Compound; Symmetry; System; Functional; Remark; Result
olivine-type LiMgAsO4; -; (010) surface plane; band alignment in G0W0 (on r2SCAN's bands); about 0.9 eV less on a face of like energy; "G₀W₀ ionization energy (IE) of the lowest-energy facet 9.28 eV; E_vac − E_CBM (G_0W_0) 1.96 eV"
La-Ir-Cu compound La2IrCu3; #69; -; r2SCAN; -; net magnetic moment μ 0.0 μB per atom
Ag2 Cd1 S3 Se1 Sn1; #8; (111) surface plane; r2SCAN+rVV10; a learned potential puts a cut that couldn't be used 0.15 J/m² lower; "semilocal IP 5.71 eV; EA (semi-local DFT) 5.23 eV"
scandium germanide Sc3Ge4; #63; -; r2SCAN; -; formation energy -0.7 eV atom⁻¹
strontium niobium oxide SrNb8O14; #55; S interstitial defect; r2SCAN; with the framework broken; E_bind (single S interstitial) -1.89 eV
titanium niobium oxide Ti5Nb2O14; #136; neutral missing O atom; r2SCAN; -; ΔM_tot per vacancy 0.24 μB
Mn5 O14 Si4; #2; -; r2SCAN+U; -; "crystal density 3.48 g/cc; ΔE vs. competing phases 60 meV/atom"
Ba3SrNb2O9; P-3m1; -; HSE06; -; "calculated smallest valence-to-conduction band separation at the same k-point 4.51 eV; calculated band gap including spin-orbit coupling 4.43 eV"
gadolinium uranium telluride GdUTe6; #38; (001) surface plane; r2SCAN+rVV10; -; specific surface energy 0.2 J m⁻²
LiNbO3-type ZnSnO3; -; -; r2SCAN, quasi-harmonic to first order; -; αc (300 K, r²SCAN) 8.7 ppm/K
thallium magnesium tin selenide Tl2MgSnSe4; #121; -; a search for surface states (r2SCAN+rVV10); "may differ on a face or cut of like energy; a narrow gap among heavy atoms, without spin-orbit coupling"; "calculated in-gap extent of unoccupied surface states below the bulk CBM 0.00 eV; calculated energy by which filled surface states extend into the bandgap 0.00 eV; calculated total in-gap energy width of surface states 0.00 eV"
scandium carbide Sc2C; #164; (01-13) surface plane; r2SCAN+rVV10; -; E_vac − EF 3.4 eV